DFT results

BN (F-43m, No. 216), intrinsic stacking fault on (111), ε⊥ = +3% (tension positive), energies as enthalpies at the resulting constant normal stress / PBEsol on r2SCAN geometries (remark: not checked against measurements) / fault energy per unit area 81.4 mJ/m²
OZn, bromine at the oxygen position, charge +1, atom: O with 4 Zn at 1.93 to 1.98 Å, 3.3 Å from the defect / DFT (r2SCAN) / ground-state Bader charge of O -1.27 e / Bader charge difference Δq of O (defective minus pristine crystal) 0.00 e
RuSi (Pm-3m, No. 221), free-standing 0.43 nm diameter [111] nanowire, 6 atoms/cell, cell formula Ru3Si3 / RPBE on rescaled r2SCAN geometries (remark: not checked against measurements) / excess energy with respect to bulk at 0 K 1.467 eV per atom / energy relative to bulk, normalised to the nominal surface area (T = 0 K) 2.01 J m⁻²
4H-CSi, strontium at the silicon position, 4H, Si(k) site, q = -2, defect concentration 1×10²⁰ cm⁻³, free-carrier scattering neglected / r2SCAN + T-matrix and Boltzmann transport (remark: this method missed its lab check on dopants that give free carriers) / mean rate of pure mass-difference scattering of phonons by defects at 2 THz 0.38 ns⁻¹ / mean rate of pure mass-difference scattering of phonons by defects at 3 THz 2.5 ns⁻¹ / mean rate of pure mass-difference scattering of phonons by defects at 4 THz 13 ns⁻¹ / mean rate of pure mass-difference scattering of phonons by defects at 6 THz 250 ns⁻¹ / mean rate of pure mass-difference scattering of phonons by defects at 8 THz 100 ns⁻¹ / mean rate of pure mass-difference scattering of phonons by defects at 12 THz 58 ns⁻¹
Ca/Hf co-substituted wurtzite AlN with cation-site fractions of 8.33% Ca and 8.33% Hf, (0001)-oriented film at -3% biaxial strain, single Al40Ca4Hf4N48 special quasirandom structure / DFT-LDA (remark: not checked against measurements) / unit-cell edge length a 3.090 angstrom / c 5.125 angstrom
amorphous In-Ga-Zn oxide (In:Ga:Zn = 5:1:6), O atom (neighbours Zn at 1.95 Å (which has 4 O), Zn at 1.96 Å (4 O), Zn at 1.98 Å (4 O), In at 2.30 Å (5 O)), defect-free, quenched sample 4, 1 eV broadening, energy scale calibrated to ZnO's measured peak / r2SCAN with half a core hole (remark: such values missed their lab check; a learned potential made the glass) / oxygen K-edge XAS onset (0.25 Mb cross-section threshold) 531.96 eV / centre of gravity of the oxygen K-edge X-ray absorption spectrum over 528–548 eV 538.53 eV / energy of the 1st of 2 peaks in the oxygen K-edge X-ray absorption spectrum 535.9 eV / position of the 2nd of 2 oxygen K-edge absorption peaks 544.7 eV
isolated neutral K–Sn atom pair, lowest-energy state found, classical scattering from the repulsive branch, K incident on Sn at rest, as a function of laboratory energy / scalar-relativistic r2SCAN (remark: not checked against measurements) / nuclear stopping cross section at 133 eV 232 eV Å² / nuclear stopping cross section at 399 eV 406 eV Å² / nuclear stopping cross section at 1329 eV 696 eV Å² / nuclear stopping cross section at 3988 eV 1030 eV Å²
AlN, silicon at the nitrogen position, spin-polarized, total moment 1 μB at charge state +4 and 2 μB at charge state +3 / DFT (r2SCAN) (remark: it has rearranged away from the named sites; one charge is never the lowest (negative U); an unsure charge correction) / total mass-weighted distortion ΔQ (+4/+3) 4.63 amu^½ Å / maximum ionic displacement between the +4 and +3 charge states 0.71 angstrom
gas-phase DEA pathway from WCl5(OH) to the fragment anion OH⁻ and its neutral counterpart WCl5 / ωB97M-V//ωB97X-D3(BJ) (remark: not checked against measurements) / thermodynamic threshold energy at 0 K 0.99 eV
Si, substitutional vanadium dopant, charge -1, spin 1, about Td symmetry, nucleus: Si with 3 Si at 2.34 Å and 1 V at 2.45 Å, 2.45 Å from the atom with the most spin, mean of 4 alike / r2SCAN on HSE06 geometries / site spin magnetisation (Voronoi-cell integration) -0.027 electrons
B1-phase AlN with Zn occupying 8.33% and Ta occupying 4.17% of cation sites, relaxed lattice parameters and positions (zero stress), one Al42Zn4Ta2N48 SQS, no configurational averaging / DFT (PBEsol) (remark: the same calculation in r2SCAN+rVV10 missed its lab check) / energy relative to the wurtzite phase 246.6 meV per formula unit
reaction Rh(Cp)* + O* → Rh* + cyclo[CH(O)CHCHCHCH]* on Rh(111) / harmonic transition-state theory on RPBE//rev-vdW-DF2 (remark: the saddle is only one stage's, and another may be higher; DFT didn't follow the whole path) / log10 of the forward rate coefficient in s⁻¹ per surface site at 200 °C, for unit coverages of the reactants -16.3 / log10 of the forward rate coefficient in s⁻¹ per surface site at 300 °C, for unit coverages of the reactants -11.4 / log10 of the forward rate coefficient in s⁻¹ per surface site at 400 °C, for unit coverages of the reactants -7.9 / log10 of the reverse reaction rate per site in s⁻¹ at unit coverages and 300 °C 4.2
the reaction CH3CH* → CH3* + CH* on Si-terminated C49-TiSi2(021) (axes a < c < b) / rev-vdW-DF2 / transition-state C–C bond length for the bond being broken 2.05 angstrom / absolute value of the transition-state imaginary frequency, frozen slab 550 1/cm / Q_ads^TS (Bader, net) -1.29 e / zero-point energy contribution to the forward activation barrier -0.10 eV
Co (P63/mmc, No. 194), free-standing 0.43 nm diameter [10-10] nanowire, 6-atom repeat unit / RPBE on rescaled PBEsol geometries (remark: not checked against measurements) / excess energy with respect to bulk at 0 K 1.457 eV per atom / energy relative to bulk, normalised to the nominal surface area (T = 0 K) 2.32 J m⁻²
amorphous Si3N4 with 4.3 NH2 and 4.3 NH per nm², reaction N-H* + HfCp(OMe)3 → N-Hf(C5H5)(OMe)2* + MeOH (HfCp(OMe)3 = (cyclopentadienyl)trimethoxohafnium) at a full inhibitor layer of acetic acid (bound by AcOH + NH2* → C2H3O2* + NH3; 4.3 per nm²), less one molecule per cell,, 1.16 nm² cell / ωB97M-V//r2SCAN+rVV10 (remark: not checked against measurements; its edge-sharing tetrahedra may be unusually reactive; one patch of a glass that a learned potential made; the slab has a lower form) / ΔETS (vs. separated reactants) -0.22 eV / energy barrier with respect to the adsorbed state 0.91 eV / increase in TS energy caused by the inhibitor, relative to the uninhibited surface, each at its best site 0.39 eV / energy change of reaction from isolated reactants to adsorbed products -0.40 eV / net reaction energy with reactants and products at infinite separation -0.29 eV
initially bare rutile TiO2(110) surface at HBr coverage of 3.5 nm⁻², 1.15 nm^2 surface supercell / r2SCAN+rVV10 (remark: from a provisional projection; sensitive to the slab's thickness) / initial mean ICOHP of intact Ti–O backbonds, surface Ti later bonded to 1 added Br -4.71 eV / final-state average ICOHP of the unbroken back bonds to O of surface Ti atoms having 1 added Br neighbors -3.95 eV